ordered Mg0.2Zn0.8Te in No. 82
functional: G₀W₀@r²SCAN
calculated G0W0 band gap used for the scissor correction of the spectrum: 2.84 eV
quasi-particle gap from single-shot GW: 2.84 eV